First-principles data

compound; space group; system; method; result
TaWSSe3; No. 164; external pressure of 8 GPa; r2SCAN+D3(BJ)-ATM+SOC; DOS within ~0.4 eV of EF 0.314 states/eV per atom
SrNi2P2; No. 139; -1.2% equibiaxial strain in (110); WC; DOS within ~0.2 eV of EF 0.622 states/eV per atom
MnNiGa4; P4/mmm; -; PBEsol; calculated band gap Eg 0.00 eV
TaNb2MoC4; No. 1; P1 ordering; PET-MAD-S 1.6 (machine-learned potential); bulk modulus 262 GPa